## K6MnSe4 in P63mc, hexagonal
r2SCAN+rVV10 results
net magnetic moment: 0.00 μB/atom

## Li7In in Fm-3m, cubic
r²SCAN results
net magnetic moment: 0.00 μB/atom

## CaAg3(CN)5 in Pm, monoclinic
r²SCAN results
net magnetic moment: 0.00 μB/atom

## alpha-divanadium pentoxide in Pmmn, orthorhombic
r2SCAN+rVV10 results
net magnetic moment: 0.00 μB/atom

## Li3AlP2 in Ibam
r²SCAN results
net magnetic moment: 0.00 μB/atom

## NaBP2O7 in P-1, triclinic
r2SCAN+rVV10 results
net magnetic moment: 0.00 μB/atom

## K2NaBi in P63/mmc, hexagonal
r2SCAN+rVV10 results
net magnetic moment: 0.00 μB/atom

## Zr4Re3 in P6/mmm
r²SCAN results
net magnetic moment: 0.00 μB/atom

## Sc2NS in P63/mmc, hexagonal
r2SCAN+rVV10 results
net magnetic moment: 0.00 μB/atom

## AlSi3As in Cc, monoclinic
GGA-PBE results
net magnetic moment: 0.00 μB/atom

## Nd4Ti4O9Se5 in P4/mmm, tetragonal
r²SCAN results
remark: 4f moments left out
net magnetic moment: 0.00 μB/atom

## LaPtP in I41md, tetragonal
r²SCAN results
net magnetic moment: 0.00 μB/atom

## Ca2MgTl3 in P-3m1, trigonal
GGA-PBEsol results
net magnetic moment: 0.00 μB/atom

## CaSbS2I in C2/m
rev-vdW-DF2 results
net magnetic moment: 0.00 μB/atom

## lithium metaborate in Pmc21, orthorhombic
HSE results
net magnetic moment: 0.00 μB/atom

## K3In5Se8 in P422, tetragonal
r2SCAN+rVV10 results
net magnetic moment: 0.00 μB/atom